Formula & Space group & System & Method & Remark & Result & expt. \\
\hline
FeTeSe & P2/m & - & PET-OMat-S (machine-learned potential) & - & arithmetic mean of the Voigt and Reuss shear moduli 69.51 GPa; VRH Young's modulus 171.5 GPa; VRH Poisson's ratio 0.234; speed of sound (longitudinal, polycrystalline) 5.118 km/s; polycrystalline transverse sound velocity 3.017 km/s; elastic-constant Debye temperature T$_{D}$ 372.9 K & - \\
BiY$_{2}$FeO$_{6}$ & R3 & - & HSE & not the ground state & arithmetic mean of the Voigt and Reuss shear moduli 52.38 GPa; VRH Young's modulus 139.8 GPa; c$_{11}$ 258.2 GPa; c$_{12}$ 138.3 GPa; c$_{13}$ 102.9 GPa; c$_{33}$ 143.7 GPa & - \\
LuMoO$_{4}$ & C2/c & - & PET-OMat-S (machine-learned potential) & - & arithmetic mean of the Voigt and Reuss shear moduli 72.53 GPa; VRH Young's modulus 188.8 GPa; VRH Poisson's ratio 0.301; speed of sound (longitudinal, polycrystalline) 5.718 km/s; polycrystalline transverse sound velocity 3.049 km/s; elastic-constant Debye temperature T$_{D}$ 444.4 K & - \\
NaSbSe$_{2}$ & R$\bar{3}$m & - & GGA-PBEsol & - & arithmetic mean of the Voigt and Reuss shear moduli 23.01 GPa; VRH Young's modulus 57.79 GPa; c$_{11}$ 81.64 GPa; c$_{12}$ 23.53 GPa; c$_{13}$ 24.43 GPa & - \\
TaVSi$_{2}$ & R$\bar{3}$m & - & PET-MAD-S 1.6 (machine-learned potential) & - & arithmetic mean of the Voigt and Reuss shear moduli 70.94 GPa; VRH Young's modulus 184.1 GPa; c$_{11}$ 247.6 GPa; c$_{12}$ 84.07 GPa; c$_{13}$ 127.2 GPa; c$_{33}$ 192.6 GPa & - \\
RbNa5As2 & P3m1 & - & MACE-MPA-0 (machine-learned potential) & - & arithmetic mean of the Voigt and Reuss shear moduli 9.71 GPa; VRH Young's modulus 23.82 GPa; c$_{11}$ 41.63 GPa; c$_{12}$ 15.97 GPa; c$_{13}$ 7.49 GPa; c$_{33}$ 12.47 GPa & - \\
rock-salt sodium chloride & Fm$\bar{3}$m & - & SevenNet-0 (machine-learned potential) & - & arithmetic mean of the Voigt and Reuss shear moduli 13.86 GPa; VRH Young's modulus 35.22 GPa; c$_{11}$ 48.98 GPa; c$_{12}$ 13.87 GPa; c$_{44}$ 11.83 GPa; VRH Poisson's ratio 0.271 & shear modulus 15.3 GPa (halite), Young's modulus 40 GPa (polycrystal, hot forged), C11 49 GPa (rock-salt, 298 K), C12 12.7 GPa (single crystal, 298 K, adiabatic), C44 13 GPa (single crystal), Poisson's ratio 0.255 (NaCl structure, polycrystal, 298 K, Voigt-Reuss-Hill average of single-crystal constants, from single-crystal elastic constants) \\
ε-indium monoselenide & - & - & PET-MAD-S 1.6+D3(BJ) (machine-learned potential) & - & arithmetic mean of the Voigt and Reuss shear moduli 15.46 GPa; VRH Young's modulus 39.40 GPa; total energy with respect to the P63/mmc structure 2.74 meV atom⁻¹; VRH Poisson's ratio 0.275 & - \\
ordered CsBaAs$_{0.5}$Sb$_{0.5}$ & P4mm & - & SevenNet-0 (machine-learned potential) & doubtful: it relaxed to a cell whose proportions differ from the given one's by over 8% & arithmetic mean of the Voigt and Reuss shear moduli 6.93 GPa; VRH Young's modulus 18.01 GPa; c$_{11}$ 22.98 GPa; c$_{12}$ 10.81 GPa; c$_{13}$ 10.33 GPa; c$_{33}$ 25.87 GPa & - \\
Nb$_{3}$Cr$_{5}$ & Cmmm & - & PET-OMat-S (machine-learned potential) & - & arithmetic mean of the Voigt and Reuss shear moduli 62.72 GPa; VRH Young's modulus 170.3 GPa; VRH Poisson's ratio 0.357; speed of sound (longitudinal, polycrystalline) 5.980 km/s; polycrystalline transverse sound velocity 2.816 km/s; elastic-constant Debye temperature T$_{D}$ 390.2 K & - \\
Y$_{2}$Al$_{3}$Si$_{2}$ & C2/m & - & PET-OMat-S (machine-learned potential) & - & arithmetic mean of the Voigt and Reuss shear moduli 61.32 GPa; VRH Young's modulus 147.1 GPa; VRH Poisson's ratio 0.199; speed of sound (longitudinal, polycrystalline) 6.473 km/s; polycrystalline transverse sound velocity 3.966 km/s; elastic-constant Debye temperature T$_{D}$ 487.1 K & - \\
Gd2Cu2In & P4/mbm & - & MACE-MPA-0 (machine-learned potential) & - & arithmetic mean of the Voigt and Reuss shear moduli 26.71 GPa; VRH Young's modulus 70.91 GPa; c$_{11}$ 92.28 GPa; c$_{12}$ 59.33 GPa; c$_{13}$ 57.58 GPa; c$_{33}$ 84.60 GPa & - \\
ZrPdCuTl & F-43m & - & SevenNet-0 (machine-learned potential) & - & arithmetic mean of the Voigt and Reuss shear moduli 14.45 GPa; VRH Young's modulus 41.87 GPa; c$_{11}$ 137.0 GPa; c$_{12}$ 134.3 GPa; c$_{44}$ 41.87 GPa; VRH Poisson's ratio 0.448 & - \\
Ru$_{2}$RhNi$_{2}$Al$_{5}$ & R$\bar{3}$m & - & SevenNet-l3i5 (machine-learned potential) & - & arithmetic mean of the Voigt and Reuss shear moduli 54.53 GPa; VRH Young's modulus 150.1 GPa; c$_{11}$ 287.6 GPa; c$_{12}$ 164.0 GPa; c$_{13}$ 160.8 GPa; c$_{33}$ 275.3 GPa & - \\
Ni5PtCu10 & Cmmm & - & MACE-MPA-0 (machine-learned potential) & - & arithmetic mean of the Voigt and Reuss shear moduli 58.84 GPa; VRH Young's modulus 156.3 GPa; VRH Poisson's ratio 0.328; speed of sound (longitudinal, polycrystalline) 4.852 km/s; polycrystalline transverse sound velocity 2.453 km/s; elastic-constant Debye temperature T$_{D}$ 358.3 K & - \\
Li$_{2}$SiTe$_{3}$ & Imm2 & - & vdW-DF-C09 & - & arithmetic mean of the Voigt and Reuss shear moduli 9.80 GPa; VRH Young's modulus 26.38 GPa; VRH Poisson's ratio 0.346; speed of sound (longitudinal, polycrystalline) 3.230 km/s; polycrystalline transverse sound velocity 1.567 km/s & - \\
NbMnNiAl & F-43m & - & MACE-MPA-0 (machine-learned potential) & - & arithmetic mean of the Voigt and Reuss shear moduli 59.72 GPa; VRH Young's modulus 157.9 GPa; c$_{11}$ 198.6 GPa; c$_{12}$ 122.1 GPa; c$_{44}$ 80.50 GPa; VRH Poisson's ratio 0.322 & - \\
Fe$_{2}$PdNi$_{5}$ & Pbam & - & EAM (force field) & - & arithmetic mean of the Voigt and Reuss shear moduli 58.31 GPa; VRH Young's modulus 154.8 GPa; VRH Poisson's ratio 0.328; speed of sound (longitudinal, polycrystalline) 5.001 km/s; polycrystalline transverse sound velocity 2.531 km/s; elastic-constant Debye temperature T$_{D}$ 372.5 K & - \\
Pd$_{3}$Cd & Pm$\bar{3}$m & - & PET-MAD-S 1.6 (machine-learned potential) & - & arithmetic mean of the Voigt and Reuss shear moduli 36.36 GPa; VRH Young's modulus 100.5 GPa; c$_{11}$ 166.1 GPa; c$_{12}$ 131.0 GPa; c$_{44}$ 59.02 GPa; VRH Poisson's ratio 0.383 & - \\
half-Heusler LiInGe & - & - & MACE-MPA-0 (machine-learned potential) & - & arithmetic mean of the Voigt and Reuss shear moduli 21.71 GPa; VRH Young's modulus 55.79 GPa; c$_{11}$ 67.58 GPa; c$_{12}$ 30.97 GPa; c$_{44}$ 24.33 GPa; VRH Poisson's ratio 0.285 & - \\
RhInCu$_{2}$ & Pmm2 & - & PET-OMAD-S (machine-learned potential) & - & arithmetic mean of the Voigt and Reuss shear moduli 51.91 GPa; VRH Young's modulus 138.8 GPa; VRH Poisson's ratio 0.338; speed of sound (longitudinal, polycrystalline) 4.585 km/s; polycrystalline transverse sound velocity 2.270 km/s; elastic-constant Debye temperature T$_{D}$ 313.2 K & - \\
Mn4OsGa & C2/m & - & PET-OMat-S (machine-learned potential) & - & arithmetic mean of the Voigt and Reuss shear moduli 56.89 GPa; VRH Young's modulus 152.0 GPa; VRH Poisson's ratio 0.336; speed of sound (longitudinal, polycrystalline) 4.782 km/s; polycrystalline transverse sound velocity 2.378 km/s; elastic-constant Debye temperature T$_{D}$ 336.2 K & - \\
TaW$_{3}$ & Immm & - & EAM (force field) & - & arithmetic mean of the Voigt and Reuss shear moduli 130.2 GPa; VRH Young's modulus 337.2 GPa; VRH Poisson's ratio 0.295; speed of sound (longitudinal, polycrystalline) 4.898 km/s; polycrystalline transverse sound velocity 2.642 km/s; elastic-constant Debye temperature T$_{D}$ 346.3 K & - \\
Hf5Au3 & P4/mmm & - & MACE-MPA-0 (machine-learned potential) & - & arithmetic mean of the Voigt and Reuss shear moduli 51.32 GPa; VRH Young's modulus 137.4 GPa; c$_{11}$ 210.5 GPa; c$_{12}$ 90.53 GPa; c$_{13}$ 128.6 GPa; c$_{33}$ 159.3 GPa & - \\
ordered Sr$_{0.5}$Ba$_{0.5}$O$_{2}$ & C2/m & - & AM05 & - & arithmetic mean of the Voigt and Reuss shear moduli 36.79 GPa; VRH Young's modulus 95.40 GPa; VRH Poisson's ratio 0.297; speed of sound (longitudinal, polycrystalline) 4.901 km/s; polycrystalline transverse sound velocity 2.635 km/s & - \\
HgCd$_{5}$S$_{4}$Te$_{2}$ & P3m1 & - & BEEF-vdW & - & arithmetic mean of the Voigt and Reuss shear moduli 13.18 GPa; VRH Young's modulus 35.73 GPa; c$_{11}$ 59.29 GPa; c$_{12}$ 34.23 GPa; c$_{13}$ 28.95 GPa; c$_{33}$ 67.94 GPa & - \\
TlAlF$_{6}$ & R$\bar{3}$ & - & r²SCAN & - & arithmetic mean of the Voigt and Reuss shear moduli 29.71 GPa; VRH Young's modulus 69.69 GPa; c$_{11}$ 67.14 GPa; c$_{12}$ -2.87 GPa; c$_{13}$ 31.89 GPa & - \\
Nb$_{3}$SnTe$_{6}$ & P6$_{3}$22 & - & MACE-MPA-0 (machine-learned potential) & - & arithmetic mean of the Voigt and Reuss shear moduli 20.95 GPa; VRH Young's modulus 52.15 GPa; c$_{11}$ 83.17 GPa; c$_{12}$ 19.13 GPa; c$_{13}$ 20.06 GPa; c$_{33}$ 39.55 GPa & - \\
LuAuPd4 & F-43m & - & PET-OMat-S (machine-learned potential) & - & arithmetic mean of the Voigt and Reuss shear moduli 49.16 GPa; VRH Young's modulus 131.7 GPa; c$_{11}$ 190.2 GPa; c$_{12}$ 109.9 GPa; c$_{44}$ 56.29 GPa; VRH Poisson's ratio 0.339 & - \\
SnV$_{2}$O$_{6}$ & C2/c & - & PET-OMat-S (machine-learned potential) & - & arithmetic mean of the Voigt and Reuss shear moduli 37.47 GPa; VRH Young's modulus 98.66 GPa; VRH Poisson's ratio 0.317; speed of sound (longitudinal, polycrystalline) 5.319 km/s; polycrystalline transverse sound velocity 2.756 km/s; elastic-constant Debye temperature T$_{D}$ 403.0 K & - \\
Zr$_{6}$SiAs$_{2}$ & P$\bar{6}$2m & in the unit cell of Zr$_{6}$SiSb$_{2}$ & PET-OMAD-S (machine-learned potential) & - & arithmetic mean of the Voigt and Reuss shear moduli 49.60 GPa; VRH Young's modulus 124.7 GPa; c$_{11}$ 152.5 GPa; c$_{12}$ 54.54 GPa; c$_{13}$ 58.92 GPa; c$_{33}$ 123.5 GPa & - \\
Mg$_{2}$ZnSe$_{2}$Te & I$\bar{4}$m2 & - & GGA-PBEsol & - & arithmetic mean of the Voigt and Reuss shear moduli 15.61 GPa; VRH Young's modulus 42.25 GPa; c$_{11}$ 76.29 GPa; c$_{12}$ 26.07 GPa; c$_{13}$ 41.31 GPa & - \\